HfO₂(1̄11) (monoclinic, fluorinated, F coverage 18.3 nm⁻²), Cl atom (bonded to Ta; Cl-Ta 2.29 Å; one of 2 alike) of intact adsorbed TaCl5, surface concentration Γ = 0.76 nm⁻² / PBEsol ΔSCF on r2SCAN+rVV10 geometries (remark: not checked against measurements; the surface is metastable, as it has a lower form; partly dissociated, with a bond stretched by over 18%; a bond of the surface opens) / ΔBE Cl 2p3/2 vs. gaseous TaCl₅ reference averaged over 5 Cl atoms bonded to Ta -0.18 eV
clean Ge(100)-p(2×2) with buckled dimers, Cl atom (bonded to Ge of the surface) of reacted PCl3 (split into Cl2P (on Ge) and Cl (on Ge)), surface concentration Γ = 0.78 nm⁻² / HSE06 ΔSCF on r2SCAN+rVV10 geometries (remark: not checked against measurements; other products may be lower) / Cl 2p3/2 core-level shift (CLS) from the line of Cl bound to P in gas-phase PCl₃ -3.34 eV
bare, unpassivated (1̄11) surface of the monoclinic polymorph of ZrO₂, Cl atom (bonded to Al, and to Zr of the surface) of intact adsorbed AlMe2Cl, surface concentration Γ = 0.75 nm⁻² / HSE06 ΔSCF on r2SCAN+rVV10 geometries (remark: not checked against measurements) / Cl 2p3/2 chemical shift referenced to Cl bonded to Al in gas-phase DMAC (dimethylaluminum chloride) -1.24 eV
adsorbate-free Ir(111), Cl atom (in Cl3Ti; bonded to Ti) of the adsorbed product of the step TiCl4 → TiCl3* + Cl*, surface concentration Γ = 0.98 nm⁻² / PBEsol ΔSCF on r2SCAN+rVV10 geometries (remark: not checked against measurements; the product may have lower forms) / BE(Cl 2p3/2) + Φ(adsorbate-free surface) − BE(Cl 2p3/2, Cl bonded to Ti in TiCl₄ gas) -2.24 eV
(0001) surface of α-quartz (SiO₂) with 9.7 geminal silanol groups per nm², Cl atom (bonded to Ta; Cl-Ta 2.26 Å) of intact adsorbed TaCl5, surface concentration Γ = 0.70 nm⁻² / PBEsol ΔSCF on r2SCAN+rVV10 geometries (remark: not checked against measurements) / ΔBE Cl 2p3/2 vs. gaseous TaCl₅ reference averaged over 5 Cl atoms bonded to Ta -0.74 eV
hydroxylated hexagonal La2O3(0001), with 10.0 OH per nm², Cl atom (in Cl3Si; bonded to Si; one of 3 alike) of reacted SiCl4 (split into Cl3Si (on O) and Cl (on La)), coverage 0.83 per nm² / PBEsol ΔSCF on r2SCAN+rVV10 geometries (remark: not checked against measurements; one of several forms of this termination; the surface is metastable, as it has a lower form; other products may be lower; a little less sure, as it converged slowly) / Cl 2p3/2 core-level shift (CLS) from the line of Cl bound to Si in gas-phase SiCl₄ -2.91 eV
adsorbate-free W(110), Cl atom (bonded to Al, and to W of the surface; one of 2 alike) of intact adsorbed AlCl3, surface concentration Γ = 0.88 nm⁻² / RPBE ΔSCF on r2SCAN+rVV10 geometries (remark: not checked against measurements; at best metastable, as a reacted form is lower) / BE(Cl 2p3/2) + Φ(adsorbate-free surface) − BE(Cl 2p3/2, Cl bonded to Al in AlCl₃ gas) -2.64 eV
diamond(111), with one H on each top C atom, Cl atom (in Cl3Hf; bonded to Hf; one of 3 alike) of the adsorbed product of the step C-H* + HfCl4 → C-HfCl3* + HCl, coverage 1.14 per nm² / r2SCAN ΔSCF on r2SCAN+rVV10 geometries (remark: not checked against measurements; the product may have lower forms) / Cl 2p3/2 core-level shift (CLS) from the line of Cl bound to Hf in gas-phase HfCl₄ -2.34 eV / initial-state term of ΔEB(Cl 2p3/2) relative to Cl attached to Hf in HfCl₄ gas -0.94 eV / core-hole screening part of the Cl 2p3/2 CLS relative to Cl bonded to Hf in an isolated HfCl₄ molecule -1.40 eV